Simulation summary

formula  case  functional  remark  result
an O dangling bond (backed by one Si) with added CH3 near the interface of SiO2 on the polar faces of 4H-SiC  3.3 Å into the amorphous SiO2 from interface 1, the Si face, (0001), of 4H-SiC against SiO2  HSE06  one site in one model; the site was built around H, so may be tight; a lower structure may be missing; not checked against measurements  passivation reaction energy (negative if exothermic) exchanging atoms with graphite and H2 molecules (Fermi level at mid-gap of 4H-SiC) -1.61 eV; passivation reaction energy (negative if exothermic) from CH4, releasing 1/2 H2, Fermi level at mid-gap of 4H-SiC -0.23 eV
Si dangling bond (backed by two Si and one O) with added CH3 near the interface of HfO2/SiO2 on Si(001)  at a depth of 0.5 Å in Si, measured from interface 4 between its lower (001) face and SiO2  HSE06  one site in one model; the site was built around H, so may be tight; a lower structure may be missing; its depth differs with its charge; not checked against measurements  passivation reaction energy (negative if exothermic) exchanging atoms with graphite and H2 molecules (Fermi level at mid-gap of Si) -2.33 eV; reaction energy for passivation by CH4 with release of 1/2 H2 (EF at Si mid-gap, negative = exothermic) -0.96 eV